Computed values

With PBEsol, we obtain for CrNi2Te4 [C2/m] a DOS within ~0.2 eV of E_F of 0.647 states/eV per atom, a spin polarization ratio near the Fermi energy of 0.55 % and a maximum atom-resolved spin moment of 2.251 Bohr magnetons. With PBEsol, we obtain for tetragonal ScAu6Bi [P4/mmm, No. 123] a DOS within ~0.2 eV of E_F of 0.472 states/eV per atom. With mBEEF, we obtain for tetragonal Ta8In [I4/mmm, No. 139] a DOS within ~0.2 eV of E_F of 1.023 states/eV per atom. Calculations on hexagonal Zr3PdNiCuAl3 [P-6, No. 174] with WC yield a DOS within ~0.2 eV of E_F of 0.618 states/eV per atom. With LDA, we obtain for tetragonal Pb2CaNSb [P4/mmm, No. 123] a DOS within ~0.2 eV of E_F of 0.368 states/eV per atom. Calculations on Si2CSn [Pmm2] with SCAN (remark: doubtful: the average over energy may be far from the value at the Fermi level itself, and can even change the other way) yield a DOS within ~0.2 eV of E_F of 0.403 states/eV per atom. With PBEsol, we obtain for rhombohedral Nb2PtAl3 [R-3m, No. 166] a DOS within ~0.2 eV of E_F of 0.488 states/eV per atom. Calculations on hexagonal Ti2VRuN4 [P-6m2, No. 187] (using the Ti2ZrRuN4 cell parameters) with HSE06 yield a DOS within ~0.2 eV of E_F of 0.406 states/eV per atom. With HSE06, we obtain for Hf3Ti3CoSeS [P-6] (+1.6% biaxial strain in the (0001) plane, other dimensions held) a DOS within ~0.2 eV of E_F of 0.406 states/eV per atom, a strain energy per atom of 8.395 meV per atom and an average of the two in-plane principal stresses (tension taken as positive) of 5.007 GPa. Calculations on cubic PuMn2 [Fd-3m, No. 227] with r2SCAN yield a DOS within ~0.2 eV of E_F of 2.302 states/eV per atom. Calculations on monoclinic Ir7Al3 [C2/m, No. 12] ((010) biaxial strain, ε_∥ = +2%, ε_⊥ = 0) with r2SCAN yield a DOS within ~0.2 eV of E_F of 0.533 states/eV per atom, a strain energy per atom of 21.01 meV per atom and an average of the two in-plane principal stresses (tension taken as positive) of 11.46 GPa. Calculations on orthorhombic Ta2C3 [Cmcm, No. 63] (using the Ta2B3 cell parameters) with r2SCAN yield a DOS within ~0.2 eV of E_F of 0.310 states/eV per atom.